WMoTi₂Si₈ in C222
functional: r²SCAN
remark: doubtful: it includes the strain energy of another functional's geometry
ΔE_mix vs. F222 TiWSi₄ and F222 TiMoSi₄: -0.157 meV/atom